formula & symmetry & case & measured & theory & remark & result \\
\hline
Au$_{2}$CoGe$_{2}$ & P-3m1, #164 & - & - & r²SCAN & the magnetic order is undecided & magnetic moment per atom 0.0 μB/atom \\
orthorhombic W$_{3}$Sc$_{2}$O$_{12}$ & - & - & - & r2SCAN+rVV10 & - & magnetic moment per atom 0.0 μB/atom \\
Ge$_{3}$N$_{4}$ & I-43d, #220 & - & - & r²SCAN & - & magnetic moment per atom 0.0 μB/atom \\
Ba$_{31}$O$_{31}$HBr & P1, #1 & - & - & PBE0 & - & formation energy from the elements -2.5 eV atom⁻¹ \\
AgAuO2 & P21/c & - & - & G0W0@r2SCAN (with r2SCAN's spin-orbit coupling added) & - & calculated E$_{g}$^dir (G0W0+SOC) 1.90 eV; calculated G₀W₀+SOC gap difference E$_{g}$(direct) − E$_{g}$(fundamental) 0.28 eV \\
KAgF2 & P63/mmc & (10-10) surface & - & r²SCAN & - & E$_{surf}$ 0.2 J/m2 \\
(0001)-oriented Pt$_{3}$AgCsSe$_{4}$ surface & P6/mmm, #191 & - & - & r2SCAN+rVV10 & - & ionization energy 3.2 eV \\
Mg2BeTe3 & Cmc21 & - & - & r2SCAN+rVV10 & - & volume per atom 29 Å³ per atom \\
(20-21)-oriented NiTc$_{3}$ surface & P6$_{3}$/mmc, #194 & non-spin-polarized & - & r²SCAN & - & WF 4.9 eV \\
(VO)2(SO4)2·H2O & P-1 & - & - & r2SCAN+U+rVV10 & - & shear modulus 28 GPa; modulus of elasticity 71 GPa \\
Nb$_{3}$Ga$_{2}$HS$_{6}$ & P-3c1, #165 & - & - & r²SCAN & - & magnetic moment per atom 0.0 μB/atom \\
InGa3As4 & P-43m & - & - & r²SCAN & - & shear modulus 41 GPa; modulus of elasticity 102 GPa \\
SiC & I4cm, #108 & - & - & HSE & - & magnetic moment per atom 0.0 μB/atom \\
(11-20)-oriented ReW$_{3}$Zr$_{2}$ surface & P6$_{3}$/mmc, #194 & - & - & r²SCAN & - & E$_{surf}$ 3.1 J/m2 \\
ordered GeSe$_{0.75}$S$_{0.25}$ & R-3m, #166 & - & - & r2SCAN+rVV10 & - & formation energy from the elements -0.2 eV atom⁻¹ \\
Sn$_{2}$HgEuP$_{2}$ & P-3m1, #164 & - & - & r2SCAN+rVV10 & - & formation energy from the elements -0.5 eV atom⁻¹ \\
WFeYO$_{6}$ & Pna2$_{1}$, #33 & - & - & r2SCAN+U & - & shear modulus 90 GPa; modulus of elasticity 232 GPa \\
ordered Cd$_{0.5}$Zn$_{0.5}$O & I-42d, #122 & - & - & HSE & - & calculated minimum direct band gap 1.48 eV; calculated E$_{g}$ (with SOC) 1.47 eV; crystallographic density D$_{x}$ 6.25 g/cm3; decomposition energy (negative if stable) 30 meV per atom \\
MgRb$_{2}$SiTe$_{2}$Se$_{2}$ & P-42$_{1}$m, #113 & - & - & HSE & - & calculated electronic band gap 2.7 eV \\
Ti$_{2}$HfO$_{6}$ & Pnma, #62 & - & - & HSE & - & calculated electronic band gap 4.5 eV \\
(100)-oriented ordered CsGe$_{0.5}$Si$_{0.5}$ surface & C2/c, #15 & - & - & r2SCAN+rVV10 & - & ionization potential (semilocal DFT) 2.23 eV; electron affinity at the semilocal level 0.49 eV \\
(104)-oriented Sn$_{5}$Mg$_{3}$O$_{13}$ surface & P-1, #2 & - & - & r2SCAN+rVV10 & - & ionization energy 7.0 eV \\
Hf$_{7}$NiO$_{16}$ & C2/c, #15 & - & - & r²SCAN & - & shear modulus 72 GPa; modulus of elasticity 185 GPa \\
Lu11AgTa4O28 & C2 & - & - & r2SCANh & - & formation energy from the elements -3.4 eV atom⁻¹ \\
FeMn$_{3}$Nb$_{4}$ & Im-3m, #229 & - & - & r²SCAN & - & volume per atom 14 Å³ per atom \\
(010)-oriented AlPd$_{2}$Si surface & P2$_{1}$, #4 & - & - & r²SCAN & - & E$_{surf}$ 1.1 J/m2 \\
Sc$_{2}$TeO$_{6}$ & P321, #150 & - & - & r2SCAN+rVV10 & - & volume per atom 12 Å³ per atom \\
RhOsY$_{2}$ & Fm-3m, #225 & - & - & r²SCAN & - & volume per atom 20 Å³ per atom \\
Mo$_{2}$PtO$_{8}$ & P-3, #147 & - & - & HSE & - & calculated minimum direct band gap 3.60 eV; crystallographic density D$_{x}$ 4.75 g/cm3; decomposition energy (negative if stable) 45 meV per atom \\
Zn$_{2}$MgTe$_{3}$ & I-4m2, #119 & - & - & r2SCAN+rVV10 & - & volume per atom 30 Å³ per atom \\
Zr$_{5}$Rb$_{4}$O$_{12}$ & R-3, #148 & - & - & r2SCAN+rVV10 & - & bulk modulus B 77 GPa \\
stannite ZnCu$_{2}$SiSe$_{4}$ & - & - & ZnCu2SiSe4 (wurtz-stannite, Pmn21): smallest direct gap = 2.35 eV (300 K), band gap = 2.2 eV (indirect, E parallel to c, extrapolated to 0 K) & HSE & - & calculated minimum direct band gap 1.57 eV; calculated E$_{g}$ (with SOC) 1.49 eV \\